Calculations on Si3CO8 [C2] with DFT (PBE) yield a directionally averaged hole effective mass (harmonic mean) of 2.232 m_0.
With DFT-LDA, we obtain for BaSSe [Cc] (remark: doubtful) a directionally averaged hole effective mass (harmonic mean) of 1.298 m_0.
With DFT (PBE), we obtain for NaSb [P2$_{1}$/c] a directionally averaged hole effective mass (harmonic mean) of 0.625 m_0.
With DFT (PBEsol), we obtain for Ba2CdGe2O7 [P-421m] (on the lattice of Ba2ZnGe2O7) a directionally averaged hole effective mass (harmonic mean) of 1.453 m_0.
With AM05, we obtain for Pb$_{7}$S$_{4}$Se$_{3}$ [R3m] (remark: doubtful: the gap is so narrow that the bands may be inverted) a directionally averaged hole effective mass (harmonic mean) of 0.107 m_0.
Calculations on Al$_{3}$As$_{2}$Sb [P3m1] with r2SCAN meta-GGA yield a directionally averaged hole effective mass (harmonic mean) of 0.258 m_0.
With DFT (PBEsol), we obtain for Al$_{2}$GaN$_{3}$ [Cm] (biaxial ε$_{∥}$ = -1.5%, (010) plane) a directionally averaged hole effective mass (harmonic mean) of 0.654 m_0, a strain-induced change in total energy of 6.091 meV atom⁻¹ and an average in-plane stress (tensile positive) of -5.923 GPa.
Calculations on MoSe$_{8}$W$_{3}$ [P$\bar{6}$m2] (biaxial ε$_{∥}$ = -3%, (0001) plane) with PBE+D3(BJ) yield a directionally averaged hole effective mass (harmonic mean) of 0.598 m_0, a strain-induced change in total energy of 27.74 meV atom⁻¹ and an average in-plane stress (tensile positive) of -7.778 GPa.